Computed values

r2SCAN ΔSCF on r2SCAN+rVV10 geometries run on bare C54-TiSi2(001), surface Ti atom (bonded to 8 Si, and to C of the adsorbate; 0.1 Å below the adsorbate-free surface's top heavy atom) beside reacted GaMe3 (split into C2H6Ga (on Si and Ti) and CH3 (on Si and Ti)), coverage 0.64 per nm² (remark: its lab check passed, but had no case like this; the thin slab distorts; the surface is metastable, as it has a lower form; its calibration, in a metal, may not carry over; other products may be lower) finished: core-level Ti 2p3/2 binding energy (from the Fermi level, calibrated to one measured line) = 453.68 eV